Calculated properties

Within r²SCAN, the Sn_Al defect in rhombohedral Y3AlO in R-3m (site fraction 1/7) is found to have a lattice constant a of 6.682 Å, a lattice constant c of 8.182 Å, a mean distance from the doped site to its 12 nearest neighbours of 3.364 Å and a change in volume per atom of 0.320 %.
Within optB88-vdW, tetragonal ZrIr2Pd in P4/mmm is found to have a density of states within about 0.4 eV of the Fermi level of 0.697 states/eV per atom.
Within HSE, Ga substituting for Cu in Ti2Pt2NiCuAl2 in P-4m2 (1 in 4) is found to have a substitution energy of 0.31 eV.
monoclinic Pb2Cd2S3Te in Cm was studied in GGA-PBEsol, where its theoretical smallest direct gap equals 0.825 eV.
Within MACE-MPA-0 (machine-learned potential), tetragonal MnCo4Ga5 in P4/mmm is found to have a bulk modulus of 145 GPa.
Within rev-vdW-DF2, trigonal MoVSe3Te in P3m1 is found to have a lattice constant a of 3.376 Å and a lattice constant c of 12.98 Å.
A (100) slab of monoclinic Au3InGaSb in P21/m (t_film = 7.7 Å) was studied in r²SCAN (remark: doubtful), where its work function equals 4.39 eV.
A (100) slab of orthorhombic Ca2Ni2Zn in Immm (t_film = 8.2 Å) was studied in HSE, where its work function equals 3.02 eV.
Within r2SCAN+rVV10, the Sr_Rb defect (12-fold site) in cubic Rb3CrH6 in Fm-3m (site fraction 1/12) (remark: doubtful) is found to have a net spin moment of the cell of 11 μB.
Within PBEsol+DMFT, rhombohedral Ru2CoCu4Al in R3m is found to have a largest lasting moment of a d shell in the paramagnet of 1.460 μB and a largest instantaneous moment of a d shell of 1.825 μB.
Within GGA-PBEsol, a (110) slab of orthorhombic CaPtP in Pmc21 (t_film = 3.8 Å) is found to have an electron affinity of 2.14 eV.
Within r²SCAN, the (101) surface of Sc5Co4Cu in P4/mmm (12.0 Å film) is found to have a density of states within about 0.2 eV of the Fermi level of 0.628 states/eV per atom.
Within rev-vdW-DF2, the Cl_S defect (next to 3 Ti) in trigonal TiPtS4 in P-3m1 (site fraction 1/16) is found to have a substitution energy of -0.59 eV.
The (100) surface of NaIO3 in Pnma (12.8 Å film) was studied in r2SCAN+rVV10, where its ionization energy equals 7.32 eV.
hexagonal MoNiCu in P-6m2 was studied in GGA-PBEsol, where its formation energy equals 0.02 eV/atom.
Within SG4, CdZn2S3 in P31m is found to have a theoretical band gap of 1.57 eV.
A neutral B vacancy (site 3 of 3) in AlB2P3 in Pmm2 (48-atom cell, from the pure elements) was studied in GGA-PBEsol, where its formation energy equals 1.92 eV.
Within r²SCAN, a (110) slab of tetragonal Mg2La3In in P4/mmm (t_film = 13.8 Å) is found to have a mean distance to the nearest neighbour of 3.344 Å, a distance between the film's outermost nuclei of 11.47 Å and a shortest distance between two atoms of 3.273 Å.
Within MACE-MPA-0 (machine-learned potential), monoclinic Ni4CoAu2In3 in Pm is found to have a bulk modulus of 93 GPa.
Within r²SCAN, the Zr_V defect in tetragonal VSiSb in P4/nmm (site fraction 1/8) is found to have a substitution energy of -0.35 eV.
A neutral Cu vacancy in Ru2NiCu in P4/mmm (36-atom cell) was studied in HSE12s, where its density of states within about 0.4 eV of the Fermi level equals 0.763 states/eV per atom.
monoclinic Cd2Hg4Zn6Te5Se7 in C2 was studied in MACE-MPA-0 (machine-learned potential), where its shear modulus (Hill average) equals 17.13 GPa, its Young's modulus (Hill average) equals 45.42 GPa, its highest zone-centre vibration of the computed cell equals 194.3 cm⁻¹, its energy of mixing from CdHg2Zn3Se6 and CdHg2Zn3Te6 in the Pmm2 structure equals 9.666 meV/atom, its Poisson's ratio (Hill average) equals 0.326 and its longitudinal speed of sound in a polycrystal equals 3.290 km/s.
The (001) surface of Mg6Pt5Ag in P2/m (6.8 Å film) was studied in r2SCAN+D3(BJ), where its surface energy equals 1.63 J/m2.
An isolated sheet of monoclinic TaOI2 in C2/m (N = 2 layers) was studied in HISS, where its mean electron effective mass equals 0.58 m_e.